Computed values

## the reaction RuF5* + B* → RuF4* + BF* on Ru(0001)
rev-vdW-DF2 results
remark: this method missed its lab check; further bonds break past the saddle
E_act vs. separately adsorbed reactants: 0.66 eV

## W(110) surface reaction step WOF₄(s) + AlH₃(s) → AlH₃F(s) + WOF₃(s), with (s) denoting an adsorbed surface species
optB88-vdW//rev-vdW-DF2 results
remark: the same calculation in rev-vdW-DF2 missed its lab check
E_act vs. separately adsorbed reactants: 0.45 eV

## reaction Ti(CH3)Cl3* + Si* → Ti(CH3)Cl2* + SiCl* on Si-terminated C49-TiSi2(021) (axes a < c < b)
r²SCAN+rVV10//rev-vdW-DF2 results
remark: the same calculation in rev-vdW-DF2 missed its lab check
E_act vs. separately adsorbed reactants: 0.46 eV

## reaction Co(Cp)* + O* → Co(cyclo[CCHCHCHCH])* + OH* on Co(0001)
r²SCAN+rVV10//rev-vdW-DF2 results
remark: the same calculation in rev-vdW-DF2 missed its lab check
E_act vs. separately adsorbed reactants: 1.01 eV

## reaction Al(C2H5)* + H* → Al* + C2H6* on Al-terminated γ-TiAl(110)
optB88-vdW//rev-vdW-DF2 results
remark: the same calculation in rev-vdW-DF2 missed its lab check
E_act vs. separately adsorbed reactants: 2.17 eV

## reaction Mo(N(CH3)2)* + O* → Mo(CH3NCH2)* + OH* on Mo(321)
RPBE//rev-vdW-DF2 results
E_act vs. separately adsorbed reactants: 1.46 eV

## the reaction Ir(Cp)* + H* → Ir* + CpH* on Ir(111)
RPBE//rev-vdW-DF2 results
remark: the saddle is only one stage's, and another may be higher; DFT didn't follow the whole path
E_act vs. separately adsorbed reactants: 2.78 eV

## reaction Rh(CH₂CHCH₂)₃* + O* → Rh(CH₂CHCH₂)₂(CH₂CHCH)* + OH* on the Rh(111) surface
RPBE//rev-vdW-DF2 results
remark: a lower path, on which other bonds change too, may exist
E_act vs. separately adsorbed reactants: 0.97 eV

## the reaction SiF* + H* → HF* + Si* on Co/Si-terminated CoSi(100)
RPBE//rev-vdW-DF2 results
E_act vs. separately adsorbed reactants: 1.54 eV

## TaI₅ + AlH₂ → TaI₄ + AlH₂I reaction with all species adsorbed on Al-terminated Al₃Ta(110)
RPBE//rev-vdW-DF2 results
remark: a lower minimum lies just before the saddle; further bonds break past the saddle
E_act vs. separately adsorbed reactants: 0.18 eV

## reaction of Ni(tmeda)Cl₂* with Al(CH₃)₂Cl* to form Ni(tmeda)Cl* and Al(CH₃)₂Cl₂* on Al/Ni-terminated NiAl(110), tmeda: tetramethylethylenediamine
r²SCAN+rVV10//rev-vdW-DF2 results
remark: the same calculation in rev-vdW-DF2 missed its lab check; the path may rise further; only an estimate, as no saddle converged; further bonds break past the saddle
E_act vs. separately adsorbed reactants: 0.47 eV

## ligand-elimination step CuCl* + B* → Cu* + BCl* on Cu(111)
RPBE//rev-vdW-DF2 results
remark: the saddle is only one stage's, and another may be higher; a lower minimum lies just before the saddle; DFT didn't follow the whole path; the top lies below the separated reactants or products
E_act vs. separately adsorbed reactants: -0.51 eV